Simulation summary

Q: What does r2SCAN give for zirconium osmium silicide (ZrOsSi) [P6̄2m, hexagonal]?
A: The heat of formation is -0.90 eV atom⁻¹.